Simulation summary

| crystal | symmetry | system | theory | remark | equilibrium activation energy of diffusion by Ta vacancies, from its most stable site (Ta-rich) [eV] | equilibrium activation energy of diffusion by Ta vacancies, from its most stable site (N-rich) [eV] |
|---|---|---|---|---|---|---|
| TaN | P-6m2 | dissolved Fe, rich limits set by the pure elements or spontaneous vacancies, ignoring other compounds | optB86b-vdW on r2SCAN geometries | the same calculation in r2SCAN missed its lab check | 6.44 | 3.77 |